Calculated properties

gaseous HfEt | ωB97M-V//PBE0-D3(BJ) | spin multiplicity 2S+1 of the electronic ground state 2
gaseous Mo(OAc)3⁺, cation of: tris(acetato)molybdenum | ωB97M-V//ωB97X-D3(BJ) | lowest-energy spin multiplicity 3
gaseous RuS, name: ruthenium monosulfide | ωB97M-V//ωB97X-D3(BJ) | lowest-energy spin multiplicity 5
gaseous GaCl(OEt)⁺, cation of: chloro(ethoxo)gallium | ωB97M-V//ωB97X-D3(BJ) | lowest-energy spin multiplicity 1
gaseous WSF3⁻, anion of: trifluorosulfidotungsten | ωB97M-V//ωB97X-D3(BJ) | lowest-energy spin multiplicity 1
gaseous TiH2 | ωB97M-V//PBE0-D3(BJ) | spin multiplicity 2S+1 of the electronic ground state 3
gaseous TiCpF⁺, cation of: (cyclopentadienyl)fluorotitanium | ωB97M-V//ωB97X-D3(BJ) | lowest-energy spin multiplicity 2
gaseous NbS⁻, anion of: niobium monosulfide | ωB97M-V//ωB97X-D3(BJ) (remark: a ground state's spin is unsure; spin-contaminated) | lowest-energy spin multiplicity 3
gaseous PS⁻, anion of: phosphorus monosulfide | ωB97M-V//ωB97X-D3(BJ) | lowest-energy spin multiplicity 3
gaseous Mo(N2)⁺, cation of: (dinitrogen)molybdenum | ωB97M-V//ωB97X-D3(BJ) | lowest-energy spin multiplicity 6
gaseous Mo(OSiH2OSiH2OH)(N(CH3)2)3 | ωB97M-V//ωB97X-D3(BJ) | 2S+1 (ground state) 1
gaseous Pd(tfac)2, tfac: trifluoroacetylacetonato | ωB97M-V//PBE0-D3(BJ) | spin multiplicity 2S+1 of the electronic ground state 1
gaseous HfMeCl2⁺, cation of: dichloro(methyl)hafnium | ωB97M-V//ωB97X-D3(BJ) | lowest-energy spin multiplicity 1
gaseous Ta(OMe), name: methoxotantalum | ωB97M-V//ωB97X-D3(BJ) | lowest-energy spin multiplicity 3
gaseous GaMe(OH)⁻, anion of: hydroxo(methyl)gallium | ωB97M-V//ωB97X-D3(BJ) | lowest-energy spin multiplicity 1
gaseous SbEt⁻, anion of: ethylantimony | ωB97M-V//ωB97X-D3(BJ) | lowest-energy spin multiplicity 2
gaseous BH(CO)⁺, cation of: carbonylhydridoboron | ωB97M-V//ωB97X-D3(BJ) | lowest-energy spin multiplicity 2
gaseous Rh(CO)3⁺, cation of: tricarbonylrhodium | ωB97M-V//ωB97X-D3(BJ) | lowest-energy spin multiplicity 1
gaseous OsCl, name: osmium monochloride | ωB97M-V//ωB97X-D3(BJ) | lowest-energy spin multiplicity 4
gaseous SbCl2 | ωB97M-V//PBE0-D3(BJ) | spin multiplicity 2S+1 of the electronic ground state 2
gaseous MoH, name: molybdenum monohydride | ωB97M-V//ωB97X-D3(BJ) | lowest-energy spin multiplicity 6
gaseous BiF⁻, anion of: bismuth monofluoride | ωB97M-V//ωB97X-D3(BJ) | lowest-energy spin multiplicity 2
gaseous W(N2)⁺, cation of: (dinitrogen)tungsten | ωB97M-V//ωB97X-D3(BJ) | lowest-energy spin multiplicity 6
gaseous W(CO)2, name: dicarbonyltungsten | ωB97M-V//ωB97X-D3(BJ) | lowest-energy spin multiplicity 3
gaseous HfF3 | ωB97M-V//ωB97X-D3(BJ) | 2S+1 (ground state) 2
gaseous MoI5⁺, rearranged, cation of: molybdenum pentaiodide | ωB97M-V//ωB97X-D3(BJ) (remark: a ground state's spin is unsure) | lowest-energy spin multiplicity 3
gaseous Ni(tmeda)Cl2, tmeda: tetramethylethylenediamine | ωB97M-V//ωB97X-D3(BJ) | 2S+1 (ground state) 3
gaseous HfBr | ωB97M-V//PBE0-D3(BJ) (remark: spin-orbit coupling is treated only roughly) | spin multiplicity 2S+1 of the electronic ground state 2
gaseous SiCl(NH3)⁻, in loosely held pieces, anion of: amminechlorosilicon | ωB97M-V//ωB97X-D3(BJ) | lowest-energy spin multiplicity 3
gaseous SnFBr, name: bromofluorotin | ωB97M-V//ωB97X-D3(BJ) | lowest-energy spin multiplicity 1
gaseous FeH2(CO)⁺, rearranged, cation of: carbonyldihydridoiron | ωB97M-V//ωB97X-D3(BJ) | lowest-energy spin multiplicity 4
gaseous MnBr(CO)2⁻, anion of: bromodicarbonylmanganese | ωB97M-V//ωB97X-D3(BJ) (remark: a ground state's spin is unsure; spin-contaminated) | lowest-energy spin multiplicity 4